Simulation summary

Si on As's site at the As core of the 90° Shockley partial in AlAs (F-43m) (Burgers vector 1/6⟨112⟩, line along ⟨110⟩, glide plane (111), core structure: glide set, with the double-period reconstruction, one defect per 16.1 Å of line) was studied in DFT (r2SCAN) (remark: not checked against measurements), where its charge transition level ε(0/-1) in the bulk, relative to the VBM equals 0.19 eV.